1. Ga3 Zr5 (P63/mcm), Ti dopant on a Zr site (8-fold site), 1/20 substitution: SevenNet-0 (machine-learned potential) substitutional energy -0.1 eV